First-principles data

compound  space group  case  functional  DOS within ~0.4 eV of EF [states/eV per atom]
Ra2ScWO6  Fm-3m  neutral W-on-Sc antisite, 40-atom cell  optPBE-vdW  0.275